We ran RPBE on rescaled rev-vdW-DF2 geometries on the surface-bound P atom on the Al-terminated RuAl(100) slab (lowest-energy site at a coverage of 1.4 P/nm²) (remark: the same calculation in rev-vdW-DF2 missed its lab check on pure metals) and found that its adsorption energy of P relative to gas-phase PH3 − 3/2 H2 (negative = exothermic) is -1.06 eV.